Calculations on In2AlGaN4 [Pm] with DFT (PBEsol) yield a calculated bandgap energy of 0.60 eV. Calculations on zinc-blende HgSe [F-43m] (+2.4% biaxial strain in the (111) plane, other dimensions held) with PET-MAD-S 1.6 (machine-learned potential) yield a strain energy per atom of 10.85 meV atom⁻¹ and an average in-plane stress (tensile positive) of 2.324 GPa. Measurements on HfO2 (phase not stated) find a static permittivity of 25 (bulk value). Calculations on anatase HfO2 with DFT (LDA) yield a static k value of 12.4. Calculations on GaAl3N4 [Cm] (Cm order with 42% unlike pairs) with SevenNet-0 (machine-learned potential) yield an energy per atom referenced to the Pm atomic arrangement of 0.967 meV atom⁻¹. Calculations on CrAu4 [I4/m] with DFT (PBE) yield an average volume per atom of 17.4 Å3/atom. Calculations on Ni9Al3C [P4/mmm] (+2.4% biaxial strain in the (001) plane, other dimensions held) with PET-OMat-S (machine-learned potential) yield a strain energy per atom of 15.64 meV atom⁻¹ and an average in-plane stress (tensile positive) of 8.913 GPa. With GFN1-xTB (tight binding), we obtain for Ga3ScO6 [Cm] (at 4 GPa) an average volume per atom of 10.0 Å3/atom. With rev-vdW-DF2, we obtain for SnBi2P2I2 [R3m] a calculated bandgap energy of 0.00 eV. With DFT (PBEsol), we obtain for Sc2In2GaN5 [R3m] a unit-cell edge length a of 3.189 Å, a cell length c of 38.73 Å, a D_calc of 6.710 g/cm3, a mean NN distance of 2.232 Å, a shortest bond length from N to its first coordination sphere of 2.174 Å and a longest N bond length in the first coordination shell of 2.317 Å. With DFT (PBE), we obtain for SnGeO2S2 [Cmmm] (at 8 GPa) a calculated bandgap energy of 0.00 eV. Calculations on Hf7Nb2 [P-6m2] with PET-MAD-S 1.6 (machine-learned potential) yield an elastic stiffness constant C44 of 38.63 GPa. Calculations on AgInAsI [R3m] (-4.5% biaxial strain in the (11-20) plane) with SevenNet-l3i5 (machine-learned potential) yield an average volume per atom of 31.2 Å3/atom. Calculations on CrTiN2 [P4/mmm] with PET-OMat-S (machine-learned potential) yield an average volume per atom of 9.2 Å3/atom. With DFT (PBEsol), we obtain for BaSrTi2O6 [R3m] (+0.75% biaxial strain in the (0001) plane) an out-of-plane strain normal to (0001) of -0.309 %. Calculations on a sheet of VGe2As (+1% biaxial strain in its plane) with DFT (PBEsol) (remark: doubtful) yield a WF of 4.44 eV. With DFT (PBEsol), we obtain for ScBi2GaO6 [R-3] (-2% biaxial strain in the (0001) plane) a unit-cell edge length a of 5.560 Å, a cell length c of 13.72 Å, a D_calc of 8.526 g/cm3, a mean NN distance of 2.061 Å, a shortest bond length from O to its first coordination sphere of 1.972 Å and a longest O bond length in the first coordination shell of 2.072 Å. Calculations on Ta2B [P-3m1] (on the lattice of Ta2C) with DFT (PBEsol) yield a mean NN distance of 2.212 Å and a mean distance between the boron site and the 6 closest atoms of 2.212 Å. Calculations on AgAu3S2 [C2/m] with DFT (PBE) yield a D_calc of 9.155 g/cm3, a mean NN distance of 2.381 Å, a unit-cell edge length a of 16.91 Å, a lattice parameter b of 4.481 Å, a cell length c of 7.811 Å and a lattice angle β of the conventional cell of 110.8 °. Calculations on Au4NCl [I-4m2] with DFT (r2SCAN) yield a density of states within about 0.2 eV of the Fermi energy of 0.184 states/eV per atom. Calculations on HfSnS4 [P-3m1] (+1% uniaxial strain along [11-20], other dimensions held) with PET-OMat-S+D3(BJ) (machine-learned potential) yield a strain energy per atom of 1.002 meV atom⁻¹ and a σ_uniaxial (tensile > 0) of 1.413 GPa. With MACE-MPA-0 (machine-learned potential), we obtain for LaZn [Pm-3m] (remark: without LO-TO splitting) a highest optical phonon frequency at Γ of 108 cm-1. Calculations on Na4BrCl3 [Pm-3m] (+3% biaxial strain in the (001) plane) with r2SCAN+D3(BJ) yield an average volume per atom of 23.6 Å3/atom. With DFT (PBE), we obtain for Ba3SrH6N2Se12 [P-6] (at 4 GPa) an average volume per atom of 21.4 Å3/atom. With DFT (r2SCAN), we obtain for KAg3Se2 [C2/m] (-1.5% biaxial strain in the (010) plane) a strain energy per atom of 2.228 meV atom⁻¹ and an average in-plane stress (tensile positive) of -0.952 GPa.